Simulation summary

crystal  symmetry  theory  theoretical absorption edge offset above E$_{g}$ [eV]  optical absorption edge at 10 μm⁻¹ (direct transitions only) [eV]  589 nm absorption coefficient due to k-conserving transitions [per μm]  maximum theoretical PV efficiency for a 0.5-micrometer-thick absorber (direct absorption only) [%]
Li2Fe2NpO6  C2/m  r2SCAN+U shifted to the HSE06 gap  0.06  1.88  13  25.2